r²SCAN predicts that a Ga atom (bonded to 5 O; to 6 O without the defect; 3.88 Å from the defect) at interstitial H (charge -1; as H on metal; nearest metals In at 1.8 Å, Zn at 2.0 Å, In at 2.8 Å, Ga at 2.9 Å and Zn at 3.2 Å) in amorphous In-Ga-Zn oxide (In:Ga:Zn = 1:3:2) (remark: such values missed their lab check; a learned potential made the glass; usually not the lowest form at this charge) has a quadrupole interaction constant C_Q of the ⁷¹Ga nucleus of 19.9 MHz and an EFG asymmetry parameter η of 0.41.
HSE06 on r2SCAN geometries predicts that an H atom (of a hydroxyl; nearest O at 0.977 and 2.17 Å; its O has In at 2.28 Å (which has 6 O), In at 2.30 Å (6 O), In at 2.31 Å (6 O)) at interstitial H (charge +1; as a hydroxyl; nearest metals In at 2.6 Å, Zn at 2.7 Å, In at 2.7 Å, Ga at 2.7 Å and In at 2.8 Å) in amorphous In-Ga-Zn oxide (In:Ga:Zn = 3:1:1) (remark: such values missed their lab check, which had only other elements; a learned potential made the glass) has a quadrupolar coupling C_Q(²H) of 0.266 MHz and an EFG asymmetry parameter η of 0.03.